First-principles data

We ran HSE06 ΔSCF on r2SCAN+rVV10 geometries on a surface Zn atom (bonded to O and 2 F, and to 2 F of the adsorbate; 2.6 Å below the adsorbate-free surface's top heavy atom) beside intact adsorbed MoF6 on wurtzite ZnO(10-10) fluorinated to 11.9 F/nm² (surface coverage 0.75 nm⁻²) (remark: its lab check passed, but had no case like this; the surface is metastable, as it has a lower form; partly dissociated, with a bond stretched by over 18%; at best metastable, as a reacted form is lower; a bond of the surface opens) and found that its zinc 2p3/2 core-electron binding energy shift (ΔCEBE) from the same level in the substrate is 1.29 eV.